Simulation summary

Q: What does r²SCAN+rVV10 give for trigonal Zr2Hg4In2N (P-3m1, no. 164)?
A: The magnetic moment per atom is 0.00 μB per atom.

Task: estimate the DFT (r2SCAN) result for trigonal Ag25Bi3O18 (P-3, no. 147).
Answer: bulk elastic modulus 87 GPa

Q: What does the study of a defect in HSE06 (with r²SCAN+rVV10's lattice and size correction) give for interstitial H in In4Al4SbAs7 (P2)?
A: The HSE06 donor ionization energy is 0.54 eV, the E_A − E_VBM of the defect (HSE06) is 0.85 eV, the HSE06-calculated depth ΔE of the deepest defect level from the closer of E_c and E_v is 0.54 eV and the HSE06 formation energy of H_i⁺ at the VBM (H2 gas reference) is 1.08 eV.

Task: estimate the DFT (r2SCAN) result for monoclinic Be2InSi2N5 (C2, no. 5).
Answer: calculated E_g (direct) 4.16 eV

Q: What does DFT (r2SCAN) give for cubic Mg16Al13 (I-43m, no. 217)?
A: The mass per unit volume is 2.16 g cm⁻³, the formation energy with respect to competing phases is 20 meV atom⁻¹, the cohesive energy of the solid is 2.55 eV atom⁻¹ and the N(E_F) is 0.32 per eV per atom.

Task: estimate the r²SCAN+rVV10 result for trigonal Al2SbTe (P-3m1, no. 164).
Answer: E_form -0.29 eV atom⁻¹

Q: What does r²SCAN+rVV10 give for rhombohedral HgAsP (R3m, no. 160)?
A: The shear modulus is 15 GPa and the Young modulus is 39 GPa.

Q: What does band alignment in G0W0 (on r²SCAN's bands) give for the (100) facet of orthorhombic K2SrO2 (Pbcn, no. 60)?
A: The G0W0 ionization potential of the most stable surface is 4.34 eV and the depth of the G0W0 quasiparticle conduction band edge below the vacuum level is 0.38 eV.

Q: What does r²SCAN+rVV10 give for BiGaHf2Ti4O16 (P-1)?
A: The magnetic moment per atom is 0.00 μB per atom.

Task: estimate the r²SCAN+rVV10 result for HfOSe (P4/nmm).
Answer: magnetic moment per atom 0.00 μB per atom

Q: What does DFT (r2SCAN) give for the (01-18) facet of rhombohedral ordered HfTa0.5Nb0.5C2 (R-3m, no. 166)?
A: The workfunction is 3.36 eV.

Task: estimate the DFT (r2SCAN) result for orthorhombic YNiAl4 (Cmcm, no. 63) (elements: metals).
Answer: lowest antisite pair formation energy 1.72 eV

Q: What does DFT (r2SCAN) give for Na2Sb2HTe2O12F (Imm2)?
A: The mean atomic volume is 13.1 Å³/atom.

Task: estimate the DFT (r2SCAN) result for Mg7Cd2O9 (Immm).
Answer: magnetic moment per atom 0.00 μB per atom

Q: What does hybrid DFT (HSE06) give for trigonal Zn2PCl (P-3m1, no. 164)?
A: The mean atomic volume is 23.4 Å³/atom.

Task: estimate the DFT (r2SCAN) result for monoclinic IrSiP3 (Pc, no. 7).
Answer: shear modulus 111 GPa and Young modulus 272 GPa